Computed values

formula	symmetry	case	method	remark	result
CdZn2Se2S	Cc, No. 9	-	HSE06	-	mean atomic volume 23.8 Å³/atom
half-Heusler TaIrSn	-	-	PET-OMAD-S (machine-learned potential)	without LO-TO splitting	highest optical phonon frequency at Γ 194 cm-1
WMoIrCo	Pmmm, No. 47	-	HSE06	-	theoretical band gap Eg 0.00 eV
HfZrSnC	P63mc, No. 186	-	r2SCAN	-	intrinsic resistivity at 300 K 17.1 uOhm cm
In3BN4	P-43m	at 6 GPa	vdW-DF3-opt2	-	mean atomic volume 12.1 Å³/atom
Zr3AgZn2	P4/mmm, No. 123	+1.6% biaxial strain in the (001) plane	PET-MAD-S 1.6 (machine-learned potential)	-	mean atomic volume 18.9 Å³/atom
VFeP	P63/mmc, No. 194	-	HSE06	-	theoretical band gap Eg 0.00 eV
Zn4S2SeTe	C2/m	-	PET-OMat-S (machine-learned potential)	without LO-TO splitting	highest optical phonon frequency at Γ 226 cm-1
In4GaP2Sb3	R3m, No. 160	+2.4% biaxial strain in the (0001) plane	PBE0-1/3	-	mean atomic volume 30.5 Å³/atom
InGa5NPSb4	Pmm2, No. 25	-	SG4	-	ΔEf -0.06 eV per atom
Ca3BrCl5	Amm2, No. 38	-	HSE06+BSE	-	binding energy E_bind of the lowest momentum-direct exciton 0.915 eV; refractive index at 589 nm including excitonic effects 1.986
LiCaAs	P4/nmm, No. 129	-	evGW0@r²SCAN	-	theoretical band gap Eg 2.09 eV